DFT results

Crystal; Symmetry; Case; Theory; Remark; Result
alpha-arsenic(III) telluride; -; tellurium-site boron (B(Te)), 4i site, CN = 3 (As), mean d = 2.80 Å; HSE06; this charge state isn't settled; "r_min(B–As), charge state q = +3 2.02 Å; boron displacement from the lattice site in the +3 charge state 2.65 Å; r_min(B–As), charge state q = +1 2.05 Å; boron displacement from the lattice site in the +1 charge state 2.58 Å"
CuAu-ordered GaAlAs2; P-4m2; B on Ga's site, an ordered alloy; r2SCAN; -; "r_min(B–As), charge state q = 0 2.17 Å; boron displacement from the lattice site in the 0 charge state 0.01 Å"